Simulation summary

Crystal; Space group; System; Theory; Result
Y6Ni6AlGa2; Immm; -; PET-OMat-S (machine-learned potential); "Hill-averaged shear modulus GH 31.87 GPa; VRH-averaged elastic modulus E 85.45 GPa; highest zone-center phonon frequency of the computed cell 303.7 1/cm; ΔE_mix vs. Immm Y2Ni2Ga and Immm Y2Ni2Al -0.214 meV per atom; Hill-averaged Poisson ratio 0.341; longitudinal acoustic velocity (polycrystalline average) 4.599 km/s"
TaRh2Ni; P4/mmm; neutral Ni vacancy, 32-atom cell; r²SCAN; "average outward displacement of the defect's nearest neighbors -0.016 Å; maximum atomic displacement in the host lattice 0.044 Å"